Computed values

r2SCAN+rVV10 predicts that Dy2NF2 (space group P-3m1, trigonal) (face: (0 0 1)) has an area-averaged γ of the equilibrium crystal shape (ECS) of 0.76 J/m2, an area fraction of the dominant facet family in the Wulff shape of 56 %, an equilibrium crystal shape (ECS) flatness of 2.77, an elongation ratio of the Wulff shape of 1, a sphericity (Wulff construction) of 0.76 and a 5 nm particle formation energy of -3.085 eV atom⁻¹.

DFT (r2SCAN) predicts that tribarium silicate (Ba3SiO5) (space group I4/mcm, tetragonal) has an area-averaged γ of the equilibrium crystal shape (ECS) of 0.78 J/m2, an area fraction of the dominant facet family in the Wulff shape of 58 %, an equilibrium crystal shape (ECS) flatness of 1, an elongation ratio of the Wulff shape of 1.04, a sphericity (Wulff construction) of 0.92 and a 5 nm particle formation energy of -3.050 eV atom⁻¹.

DFT (r2SCAN) predicts that zirconium oxide (ZrO2) (space group Pbca, orthorhombic) (face: (4 1 1)) has an area-averaged γ of the equilibrium crystal shape (ECS) of 1.30 J/m2, an equilibrium crystal shape (ECS) flatness of 1, an elongation ratio of the Wulff shape of 1.02, a sphericity (Wulff construction) of 0.92 and a 5 nm particle formation energy of -3.611 eV atom⁻¹. When ZrO2 (monoclinic, P21/c) is measured, the mean surface energy is 2.9 J/m² (surface enthalpy, hydrated surface, averaged over facets, calorimetry on nanoparticles).

DFT (r2SCAN) gives Ti4Al2Te (space group P4/nmm) an area-averaged γ of the equilibrium crystal shape (ECS) of 1.08 J/m2, an area fraction of the dominant facet family in the Wulff shape of 46 %, an equilibrium crystal shape (ECS) flatness of 2.04, an elongation ratio of the Wulff shape of 1, a sphericity (Wulff construction) of 0.83 and a 5 nm particle formation energy of -0.314 eV atom⁻¹.

DFT (r2SCAN) gives Cs4NiAs2 (space group R-3m) an area-averaged γ of the equilibrium crystal shape (ECS) of 0.16 J/m2, an area fraction of the dominant facet family in the Wulff shape of 62 %, an equilibrium crystal shape (ECS) flatness of 1.22, an elongation ratio of the Wulff shape of 1, a sphericity (Wulff construction) of 0.84 and a 5 nm particle formation energy of -0.377 eV atom⁻¹.

r2SCAN+rVV10 predicts that indium metal (In) (space group Cmcm, orthorhombic) has an area-averaged γ of the equilibrium crystal shape (ECS) of 0.56 J/m2, an area fraction of the dominant facet family in the Wulff shape of 31 %, an equilibrium crystal shape (ECS) flatness of 1.06, an elongation ratio of the Wulff shape of 1.02, a sphericity (Wulff construction) of 0.94 and a 5 nm particle formation energy of 0.108 eV atom⁻¹. In the lab, In (I4/mmm) shows a mean surface energy of 0.674 J/m² (high temperature, near melting point).

DFT (r2SCAN) predicts that Ti13N16 (space group I-43m) (face: (1 0 0)) has an area-averaged γ of the equilibrium crystal shape (ECS) of 1.32 J/m2, an equilibrium crystal shape (ECS) flatness of 1, an elongation ratio of the Wulff shape of 1 and a 5 nm particle formation energy of -1.630 eV atom⁻¹.

r2SCAN+rVV10 gives KNaMgSnSe4 (space group P422, tetragonal) an area-averaged γ of the equilibrium crystal shape (ECS) of 0.38 J/m2, an area fraction of the dominant facet family in the Wulff shape of 39 %, an equilibrium crystal shape (ECS) flatness of 1, an elongation ratio of the Wulff shape of 2.39, a sphericity (Wulff construction) of 0.87 and a 5 nm particle formation energy of -1.015 eV atom⁻¹.

DFT (r2SCAN) predicts that Hf2Te (space group P6_3/mmc, hexagonal) (face: (0 0 1)) (remark: with most of the surface rearranged) has an area-averaged γ of the equilibrium crystal shape (ECS) of 1.19 J/m2, an area fraction of the dominant facet family in the Wulff shape of 34 %, an equilibrium crystal shape (ECS) flatness of 1.03, an elongation ratio of the Wulff shape of 1, a sphericity (Wulff construction) of 0.95 and a 5 nm particle formation energy of -0.275 eV atom⁻¹.

DFT (r2SCAN) gives tin(II) tetraborate (SnB4O7) (space group P2/c, monoclinic) an area-averaged γ of the equilibrium crystal shape (ECS) of 0.25 J/m2, an area fraction of the dominant facet family in the Wulff shape of 49 %, an equilibrium crystal shape (ECS) flatness of 2.53, an elongation ratio of the Wulff shape of 1.13, a sphericity (Wulff construction) of 0.76 and a 5 nm particle formation energy of -2.293 eV atom⁻¹.

DFT (r2SCAN) gives gadolinium(III) oxide (Gd2O3) (space group R-3c, rhombohedral) an area-averaged γ of the equilibrium crystal shape (ECS) of 1.18 J/m2, an area fraction of the dominant facet family in the Wulff shape of 56 %, an equilibrium crystal shape (ECS) flatness of 1, an elongation ratio of the Wulff shape of 1.04, a sphericity (Wulff construction) of 0.93 and a 5 nm particle formation energy of -3.528 eV atom⁻¹.

r2SCAN+rVV10 gives CsTh2I5 (space group Pbcm, orthorhombic) an area-averaged γ of the equilibrium crystal shape (ECS) of 0.24 J/m2, an area fraction of the dominant facet family in the Wulff shape of 62 %, an equilibrium crystal shape (ECS) flatness of 3.54, an elongation ratio of the Wulff shape of 1.07 and a 5 nm particle formation energy of -1.222 eV atom⁻¹.